Simulation summary

## zinc blende Si0.5Ge0.5(1 1 0) (F-43m), hydrogen-terminated film, 9.8 Å thick
DFT-PBEsol results
slab thickness between the outermost non-H nuclei: 7.778 Å
minimum pair distance r_min (H atoms omitted): 2.383 Å

## lonsdaleite Ge(11-20), hydrogen-terminated film, 6.0 Å thick
DFT-PBEsol results
slab thickness between the outermost non-H nuclei: 3.922 Å
minimum pair distance r_min (H atoms omitted): 2.438 Å